DFT results

When Al2Sn4O11 (P-1) is calculated with HSE06+D3(BJ), the volume is 12.2 Å3/atom.